Simulation summary

| Compound | System | Functional | Remark | Result |
|---|---|---|---|---|
| V_O + N near the interface of a-Al₂O₃ on a-InGaZn₄O₇ | 0.2 Å into the a-InGaZn₄O₇ from interface 2 | DFT-HSE06 | one site in one model; the glass itself may hold the carrier; includes a wider rearrangement of the stack; this method missed its lab check | +3/-1 CTL referenced to the VBM of amorphous InGaZn₄O₇ 1.87 eV |
| V_O + H near the interface of a-HfO₂ on a-InGaZn₄O₇ | 0.6 Å into the a-InGaZn₄O₇ from interface 1 | DFT-HSE06 | one site in one model; a metastable level; the glass itself may hold the carrier; the passivant doesn't stay bonded at the defect; includes a wider rearrangement of the stack; its depth differs with its charge; this method missed its lab check | +2/+1 CTL referenced to the VBM of amorphous InGaZn₄O₇ 1.54 eV |